Simulation summary

According to PBEsol, the band of the O-H stretch of hydrogen-bonded OH bonded to Si (one mode per cell) at the reacting site before the step Zn-O-H* + HfCl4 → Zn-O-HfCl3* + HCl (earlier: ZnMe2 binds at O-H and loses Me as CH4, then H2O replaces the grafted group's Me with OH, releasing CH4) on OH-terminated α-cristobalite SiO₂(101) with 4.9 single Si-OH groups per nm² (in-plane cell area of 1.6 nm²) (remark: such values missed their lab check in r2SCAN+rVV10) has a harmonic vibrational frequency of 2626 cm⁻¹.